DFT results

Calculations on ScNiAs2 in I4/mmm with r2SCAN meta-GGA yield a D(EF) of 0.51 per eV per atom.
Calculations on tetragonal TiBi4 in P4/mcc with r2SCAN+rVV10 yield a D(EF) of 0.68 per eV per atom.
With r2SCAN meta-GGA, we obtain for orthorhombic Y5Mo2C7 in Cmmm a D(EF) of 0.24 per eV per atom.
Calculations on orthorhombic Y4CuSn8 in Pmm2 with r2SCAN meta-GGA yield a D(EF) of 0.36 per eV per atom.